formula & space group & system & experiment & theory & surface formation energy [J/m^2] \\
\hline
Sr$_2$FeH$_6$(111) & Fm-3m & 12.9 Å thick film & - & SevenNet-l3i5 (machine-learned potential) & 0.3 \\
GaAl$_3$N$_4$(010) & Cm & 6.3 Å thick film & - & PBEsol & 2.3 \\
hcp Cd(0001) & P6$_3$/mmc & 15.9 Å thick film & Cd (phase not stated): mean surface energy = 0.67 J/m² (573 K) & SevenNet-0 (machine-learned potential) & 0.3 \\
Ta$_2$NbIr(110) & Fm-3m & 9.0 Å thick film & - & PET-OMAD-S (machine-learned potential) & 2.5 \\